Simulation summary

1. monoclinic O5Se2Ti [C2/c]: r2SCAN+U+rVV10 shifted to the HSE06 gap onset of direct absorption at 1 per μm 2.89 eV, theoretical onset above band gap 0.11 eV, onset of direct absorption at 10 per μm 2.99 eV, direct absorption at 589 nm 0.00 per μm, efficiency of an ideal solar cell 0.5 μm thick by direct absorption 5.6 %
2. tetragonal BrCl2CsSr [P4/mmm]: r2SCAN + spin-orbit coupling valence spin splitting 0.00 meV, valence spin splitting coefficient α 0.00 eV Å, conduction spin splitting 0.00 meV, conduction spin splitting coefficient α 0.00 eV Å
3. tetragonal Ba5PtSe4 [I4/mmm]: r2SCAN+rVV10 energy of formation -2.0 eV/atom
4. hexagonal AuNiRhZn3Zr3 [P-6]: r²SCAN permittivity at 633 nm (ε1) 3.8, permittivity at 633 nm (ε2) 28
5. triclinic AgCoO8S2 [P-1]: r2SCAN+U largest spin moment within a sphere 3.06 μB
6. orthorhombic LaY [Pmmn]: r²SCAN mean Bader charge (La) -0.06 e, mean Bader charge (Y) 0.06 e
7. tetragonal Au2Ba [I41/amd]: r²SCAN absorption of a small sphere in water (400 to 700 nm) 26 μm²/μm³, absorption of a small sphere in water (700 to 1350 nm) 7.2 μm²/μm³
8. tetragonal CoCrTi2 [P4/mmm]: r²SCAN site moments (Ti) -0.50 μB, site moments (Cr) 1.63 μB, site moments (Co) 1.11 μB